## ullmannite-type IrBiSe
LDA results
remark: doubtful: it includes the strain energy of another functional's geometry
formation energy per atom: -0.3 eV atom⁻¹

## LaBiFe2O6 (#155)
PBEsol results
remark: doubtful
formation energy per atom: -1.9 eV atom⁻¹

## Ta2MoCrN4 (#187)
r2SCAN results
formation energy per atom: -0.7 eV atom⁻¹

## CdGe2O5 (P-1)
LDA results
remark: doubtful: it includes the strain energy of another functional's geometry
formation energy per atom: -1.8 eV atom⁻¹

## ZrNbV4Ir2 (#6)
PBEsol results
formation energy per atom: -0.4 eV atom⁻¹

## NbPt2Se3Te3 (Cm)
PET-OMAD-S (machine-learned potential) results
remark: doubtful: it includes the strain energy of another functional's geometry
formation energy per atom: -0.4 eV atom⁻¹

## Bi2Si3O9 (#176)
optB88-vdW results
remark: doubtful: it includes the strain energy of another functional's geometry
formation energy per atom: -2.5 eV atom⁻¹

## BiGaO3 (#14)
r2SCAN results
formation energy per atom: -1.6 eV atom⁻¹

## Sr4Pt2Pd (#166)
LDA results
remark: doubtful: it includes the strain energy of another functional's geometry
formation energy per atom: -0.6 eV atom⁻¹

## TaRhNiCu (I-4m2)
PBEsol results
formation energy per atom: -0.4 eV atom⁻¹

## InGaBi2 (#12)
PBEsol results
formation energy per atom: 0.0 eV atom⁻¹

## MnAu2Ag (I-4m2)
LDA results
remark: doubtful: it includes the strain energy of another functional's geometry
formation energy per atom: 0.1 eV atom⁻¹